optB86b-vdW predicts that YSe (yttrium monoselenide) in Pm-3m (remark: without LO-TO splitting) has a highest optical phonon frequency at Γ of 141 1/cm.
PBEsol predicts that Ti5NbCo6 in Immm (remark: without LO-TO splitting) has a highest optical phonon frequency at Γ of 323 1/cm.
SevenNet-l3i5 (machine-learned potential) gives Au2Ga in P63/mmc (remark: doubtful: it relaxed to a cell whose proportions differ from the given one's by over 8%; without LO-TO splitting) a highest optical phonon frequency at Γ of 169 1/cm.
EAM (force field) predicts that Pt5Al7 in Amm2 (remark: without LO-TO splitting) has a highest optical phonon frequency at Γ of 314 1/cm.
rVV10 predicts that C2H8AtN in C2/m (remark: without LO-TO splitting) has a highest optical phonon frequency at Γ of 3056 1/cm.
r2SCAN+D3(BJ) gives Li2UO4 (lithium monouranate) in Cmmm (remark: without LO-TO splitting) a highest optical phonon frequency at Γ of 718 1/cm.
MACE-MPA-0 (machine-learned potential) predicts that Mn5Al3 in I4/mcm (remark: without LO-TO splitting) has a highest optical phonon frequency at Γ of 330 1/cm.
PET-OMAD-S (machine-learned potential) gives Ta3WCN2 in Imm2 (remark: without LO-TO splitting) a highest optical phonon frequency at Γ of 754 1/cm.
PET-OMat-S (machine-learned potential) predicts that SrLuFe2O5 in P4/mmm (remark: without LO-TO splitting) has a highest optical phonon frequency at Γ of 590 1/cm.
PET-OMat-S (machine-learned potential) predicts that HfFeCoIn in F-43m (remark: without LO-TO splitting) has a highest optical phonon frequency at Γ of 219 1/cm.
PBEsol gives TaMn4Al3 in P4/mmm (remark: without LO-TO splitting) a highest optical phonon frequency at Γ of 337 1/cm.
LDA gives Co2PtNi in Pmmm (remark: without LO-TO splitting) a highest optical phonon frequency at Γ of 264 1/cm.
AM05 predicts that RbMgCuTe2 in I-4m2 (remark: without LO-TO splitting) has a highest optical phonon frequency at Γ of 287 1/cm.
PET-OMat-S (machine-learned potential) predicts that Fe2PdAlC in P4/mmm (remark: without LO-TO splitting) has a highest optical phonon frequency at Γ of 643 1/cm.
rVV10 predicts that C5H7N11O6 in P-1 (at 2 GPa) (remark: without LO-TO splitting) has a highest optical phonon frequency at Γ of 3404 1/cm.
MACE-MPA-0+D3(BJ) (machine-learned potential) gives Ba3SiSe in Imma (remark: without LO-TO splitting) a highest optical phonon frequency at Γ of 222 1/cm.